{"compound": "orthorhombic ordered Ga0.5Al0.5As", "space_group": "#31", "method": "r2SCAN meta-GGA", "V/N [Å³/atom]": 23}
{"compound": "RbKLi2Se2", "space_group": "P4mm", "system": "-3% biaxial strain in the (110) plane", "method": "DD-RSH-CAM", "calculated Eg [eV]": 4.5}